Q: What does DD-PBE0 on HSE06 geometries give for interstitial H adjacent to interstitial H (H_i–H_i) in BN (F-43m) (charge +1, spin 1/2, about C3v symmetry, nucleus: B with 2 H at 1.31 to 1.42 Å and 3 N at 1.50 to 1.51 Å, 1.31 Å from the atom with the most spin) (remark: this charge is never the stable one)?
A: The isotropic ¹¹B hyperfine coupling a is 39.8 MHz, the axial ¹¹B hyperfine coupling b (A∥ = a + 2b) is 26.1 MHz, the quadrupole coupling eQVzz/h of ¹¹B is 1.86 MHz and the net spin on the atom (in its Voronoi cell) is 0.142 electrons.